First-principles data

Crystal  System  Functional  Remark  Size of the quadrupole coupling C_Q of ⁶⁷Zn (mean over 11 sites where that is Zn) [MHz]  Size of the quadrupole coupling C_Q of ⁶⁷Zn (lowest of 11 sites where that is Zn) [MHz]  Size of the quadrupole coupling C_Q of ⁶⁷Zn (highest of 11 sites where that is Zn) [MHz]  Scatter (1σ) of the size of the quadrupole coupling C_Q of ⁶⁷Zn (over 11 sites where that is Zn) [MHz]  Size of the quadrupole coupling C_Q of ⁶⁷Zn (mean over the 8 sites where it's bonded to 3 O and 1 H) [MHz]  Size of the quadrupole coupling C_Q of ⁶⁷Zn (mean over the 3 sites where it's bonded to 4 O and 1 H) [MHz]
amorphous phase of In-Ga-Zn-O with 2:1:3 cation stoichiometry  nearest metal to an H on metal at an O vacancy holding one H (charge -1; with two electrons trapped on metals)  HSE06 on r2SCAN geometries  such values missed their lab check; a learned potential made the glass; most sites may ionize in a larger cell; some sites aren't minima in HSE06; some sites include a lasting rearrangement of the glass; most sites are probably less stable than at charge +1  24.2  10.1  39.6  8.5  24.4  23.8